Crystal	System	Method	Remark	Hf 4f7/2 core-electron binding energy (CEBE) from the adsorbate-free substrate's vacuum level on a scale anchored to one measured line [eV]
non-crystalline HfO2 carrying 6.7 OH per nm² of surface	surface Hf atom (bonded to 6 O, and to N of the adsorbate; 1.4 Å below the adsorbate-free surface's top heavy atom) beside intact adsorbed Hf(NMe2)4, coverage 0.84 per nm²	PBEsol ΔSCF on r²SCAN+rVV10 geometries	its lab check passed, but had no case like this; one small patch, and a learned potential made the glass; its calibration, in a metal, may not carry over; at best metastable, as a reacted form is lower; a bond of the surface opens; less sure for a transition metal in a compound	20.67